[r2SCAN+rVV10] Zn2RuCl8 (P-1): electron effective mass at 4° from the normal to the bc plane = 5.5 m_e, electron effective mass along a direction 4° from [01−1] = 10 m_e
[DFT (r2SCAN)] ZrCo₄Al₈ intermetallic (No. 139): single-crystal elastic constant C11 = 330 GPa, single-crystal elastic constant C12 = 80.7 GPa, single-crystal elastic constant C13 = 64.8 GPa, single-crystal elastic constant C33 = 320 GPa, single-crystal elastic constant C44 = 82.6 GPa, single-crystal elastic constant C66 = 101 GPa
[DFT (r2SCAN)] Pd3Pt2Cu (P4/mmm): DOS(EF) (with SOC) = 1.33 per eV per atom
[DFT (r2SCAN)] TaMoIr₆ intermetallic (No. 123): minimum Ir–Ir interatomic distance = 2.70 angstrom, closest Mo–Ir contact distance = 2.72 angstrom, closest Ta–Ir contact distance = 2.75 angstrom
[DFT (r2SCAN)] LaPdSn₂ intermetallic (No. 63): closest Pd–Sn contact distance = 2.60 angstrom, closest La–Sn contact distance = 3.49 angstrom
[r2SCAN+rVV10] KBiP2Se6 (P21): mean Bader effective charge QB of K = 0.82 e, mean Bader effective charge QB of Bi = 1.22 e, mean Bader effective charge QB of P = 0.41 e, mean Bader effective charge QB of Se = -0.48 e
[DFT (r2SCAN)] La₄Ni₂GaGe₄ (lanthanum nickel gallium germanide) (No. 12): Ge 4p partial density of states at the Fermi level per eV per Ge atom = 0.28
[r2SCAN+U] NiCrV4O12 (P1): dE_g/dP = -0.2 meV/GPa, calculated change in band gap per unit volumetric strain = 0.01 eV, calculated volume deformation potential of the minimum direct band gap = -0.08 eV, d ln μ/d ln V of the magnetic moment μ = 0.15, hydrostatic bulk modulus = 76.4 GPa
[DFT (r2SCAN)] KLi₂SiF₈ (No. 2): energy above the hull (EAH) = 57 meV atom⁻¹, cohesive energy = 4.34 eV per atom, ρ = 2.63 g/cm³
[DFT (r2SCAN)] Ca₃AlN₃ (calcium aluminum nitride) (No. 14): per-atom electron population of the occupied Al(3p) states = 0.9, occupied Al 3p band center relative to the valence band maximum = -2.34 eV, per-atom electron population of the occupied N(2p) states = 4.8, occupied N 2p band center relative to the valence band maximum = -1.29 eV
[r2SCAN+rVV10] Sr₂BiTe (strontium bismuth telluride) (No. 63): Im ε_inter at ħω = 0.5 eV = 2.0, Im ε_inter at ħω = 0.75 eV = 1.9, Im ε_inter at ħω = 1 eV = 0.49, Im ε_inter at ħω = 1.25 eV = 1.7, Im ε_inter at ħω = 1.5 eV = 2.8, Im ε_inter at ħω = 2 eV = 6.5
[DFT (r2SCAN)] YBO₂Te (No. 36): dE_g/dP = -60.0 meV/GPa, calculated change in band gap per unit volumetric strain = 2.37 eV, calculated volume deformation potential of the minimum direct band gap = 2.69 eV, hydrostatic bulk modulus = 39.4 GPa